Simulation summary

Formula; Symmetry; System; Functional; Remark; Result
gaseous PdO(OH)⁺; -; triplet, cation of: hydroxooxopalladium; PBE0-D3(BJ)//ωB97X-D3(BJ); -; electronic spin-state splitting E_quintet − E_triplet 0.22 eV
Al₃Li; #221; aluminum atoms randomly occupying lithium lattice sites, defect-to-lattice-site ratio 5.8:100, corresponding to 23% of the lithium positions; PBEsol; -; N(E_F) 0.36 states/(eV atom)
InMe3 adsorbed on fluorinated bixbyite Y2O3(111), with 3.1 bridging F per nm²; -; coverage 0.52 per nm², intact; HSE06-D3//r2SCAN+rVV10; not checked against measurements; adsorption energy, negative when adsorption is favourable -1.90 eV
gaseous HfEtCl2; -; name: dichloro(ethyl)hafnium; ωB97M-V//ωB97X-D3(BJ); -; "Hf 5d character of the added electron's orbital in the geometry-optimised anion 52 %; Hf 6s character of the added electron's orbital in the geometry-optimised anion 39 %; share of the attached electron's orbital in the relaxed anion not accounted for by the isolated atoms' occupied shells 6 %; rms radius of the anion orbital holding the extra electron after geometry relaxation 2.1 angstrom"
reaction Pt(acac)2(g) + 1/3 Si3H8(g) → PtSi(s) + 2 CH3C(O)CHCCH2(g) + 1/3 H2(g) + 2 H2O(g); -; acac: acetylacetonate; ωB97M-V with measured sublimation enthalpies and rev-vdW-DF2's formation energy of the solid; this method missed its lab check; reaction enthalpy at 298 K -0.07 eV
pristine (100) surface of TiN; -; tetrakis(ethylmethylamido)hafnium adsorbed, 1.16 nm² slab cell, gas phase at 10 Pa; transition-state theory on optB88-vdW//r2SCAN+rVV10; "not checked against measurements; crowded by its periodic images"; log10 of the equilibrium fractional coverage by the intact molecule at 250 °C, ignoring reactions 0.0
In-Ga-Zn oxide (amorphous, 1:4:1 metal atomic ratio); -; "O atom (neighbours Ga at 1.81 Å (which has 4 O), Zn at 1.92 Å (4 O), Zn at 1.98 Å (5 O); 2.43 Å from the defect) at interstitial H (charge 0; as H on metal; nearest metals Zn at 1.7 Å, Zn at 1.8 Å, Ga at 2.9 Å, Ga at 3.0 Å and In at 3.1 Å)"; r2SCAN; "a learned potential made the glass; the structure isn't a minimum in HSE06; this form is never the stable one in HSE06"; "s contribution to the local spin moment in the PAW sphere 0.005 electrons; p-projected spin density integrated over the atomic PAW sphere 0.110 electrons"
Rh on Ta's site in amorphous Ta39Al14N47; -; mean over sites; PBEsol on r2SCAN geometries; "not checked against measurements; a learned potential made the glass; some hops don't start from their lowest state; only 2 sites gave a value; sites were chosen for an easy hop of the host's atom"; "binding energy to a neighboring Ta vacancy (positive = attractive) -0.87 eV; activation energy of the vacancy hop relative to that of Ta itself (difference in barriers minus vacancy binding) 0.90 eV"
cleavage of hydrogen from surface-bound CH₄, with CH₃ and H both staying adsorbed, on tetragonal WSi₂(112) terminated by silicon; -; -; optB88-vdW//rev-vdW-DF2; the same calculation in rev-vdW-DF2 missed its lab check; "activation energy from the adsorbed reactant 1.53 eV; E_TS − E(gas-phase reactant) 1.35 eV"
niccolite (NiAs); -; single-crystalline, (10-11) top surface, I ∥ [-12-10], specularity parameter p = 0 at all surfaces; r2SCAN + a Boltzmann size-effect model; "not checked against measurements; its bulk resistivity comes from a calculation that missed its lab check; the lattice has imaginary phonons at 295 K in one or more functionals"; "resistivity at 295 K for a film thickness of 5 nm 24.5 micro-ohm cm; resistivity at 295 K for a film thickness of 10 nm 19.7 micro-ohm cm; resistivity at 295 K for a film thickness of 20 nm 17.3 micro-ohm cm"
corundum-type Ga₂O₃; -; sodium replacing gallium, defects of charge -2 at 1×10²⁰ cm⁻³, no scattering by free electrons or holes, mean over crystal directions; HSE06 (partly with r2SCAN force constants) + T-matrix and Boltzmann transport; "the same calculation in r2SCAN missed its lab check on dopants that give free carriers; the defect's scattering is probably a little low"; phonon thermal conductivity at 300 K with defect-induced force-constant changes but no mass difference 13.5 W/mK
the reaction Zn(iPr-amd)(C2H5)* → Zn(C2H5)* + iPr-amd* on Co(0001); -; iPr-amd: N,N'-diisopropylacetamidinate; harmonic transition-state theory on RPBE//rev-vdW-DF2; the reactant is unbound in this method, so this means little; "log10 k_fwd (s⁻¹) at 200 °C 7.5; log10 k_fwd (s⁻¹) at 300 °C 8.3; log10 k_fwd (s⁻¹) at 400 °C 8.8"